Simulation summary

crystal; space group; theory; electron density-of-states effective mass on the n side [m_0]; calculated difference between the lowest direct and fundamental band gaps (E_dir − Eg) [eV]
GaMg2SbN4; Pmn2_1; HSE06 with spin-orbit coupling; 0.23; 0.00
tetragonal SiS2; -; HSE06 with spin-orbit coupling; 0.60; 0.13
Cu5RbSe3; Pmma; HSE06 with spin-orbit coupling; 0.46; 0.07
SnHfO4; Cmmm; HSE06 with spin-orbit coupling; 0.38; 0.00
CuZn2InSe4; I-42m; HSE06 with spin-orbit coupling; 0.16; 0.00
Mg2Cu3AsO6; R-3c; HSE06 with spin-orbit coupling; 0.64; 0.00
CuRb2Br5; I4mm; HSE06 with spin-orbit coupling; 3.77; 0.10
Ca2SnO4; Pbam; HSE06 with spin-orbit coupling; 0.40; 0.07
MgGeP2; I-42d; HSE06 with spin-orbit coupling; 0.45; 0.00
ilmenite-type AgSbO3; -; HSE06 with spin-orbit coupling; 0.30; 0.02
BaSe3; Aea2; HSE06 with spin-orbit coupling; 1.40; 0.00
brizziite (NaSbO3); -; HSE06 with spin-orbit coupling; 0.42; 0.16